DFT results

crystal & symmetry & functional & remark & net magnetization [μB per atom] \\
\hline
CaHf₄N₅ & R-3m, No. 166 & r2SCAN & - & 0.00 \\
Y2RuGe2 & C2/m & r2SCAN & the magnetic order is undecided & 0.04 \\
ErNbO₄ & Cmc2₁, No. 36 & r2SCAN & 4f moments left out & 0.00 \\
HfPd₂ & I4/mmm, No. 139 & r2SCAN & - & 0.00 \\